Simulation summary

RhNi5Al6 (P4/mmm), Si substituting for Al (site 1 of 3), 8.33% Si; DFT-LDA; density of states within about 0.4 eV of the Fermi level: 0.380 states/eV per atom
2H-WTe2 (P63/mmc), sheet, 2 layers; r²SCAN; calculated smallest direct gap: 1.143 eV